crystal  system  functional  remark  result
hydrolytic cleavage of the germanium–silicon bond of the SiGe model compound GeH2(SiH3)-SiH3 by H2O in an aqueous medium  competing direct path, no adduct formed, not the lowest path found, 6 extra explicit waters, pure water  r²SCAN-D4/SMD//B3LYP-D4  this method missed its lab check; rough, as a constrained structure stands in for a saddle; ωB97M-V's barriers for Ge and SiGe are far above those from measured etch rates  activation free energy at 25 °C (largest rise from the reactants or any earlier minimum) 189.7 kJ mol⁻¹
O vacancy near the Al2O3/Ga-terminated GaAs(001) interface  4.7 Å into the amorphous Al2O3 from interface 2, the lower cation-terminated (001) face of GaAs against Al2O3, at a site bonded to 4 Al  DFT (r2SCAN)  one site in one model; shallow levels aren't counted; includes a wider rearrangement of the stack; a lower structure may be missing  stable charge state for EF from EV to EC in GaAs 2 e
alpha-aluminum oxide  (Zr_{Al}–Zn_{Al}) defect complex, charge +1, spin 1/2, about C1 symmetry, nucleus: O with 3 Al at 1.86 to 2.02 Å, with the most spin  r²SCAN on HSE06 geometries  -  ¹⁷O NQCC -9.50 MHz; Voronoi atomic spin population ρ 0.567 electrons
polar Pca2₁ phase of ZrO2 with 6.25 cat.% Ce  lattice-matched to the polar phase's (001) plane under +3% biaxial strain, own minimum-energy orientation, cation disorder from a single Zr30Ce2O64 SQS  r²SCAN+rVV10  -  Q_Bader(Ce), mean 2.42 e; Q_Bader(Zr), mean 2.69 e; Q_Bader(O), mean -1.34 e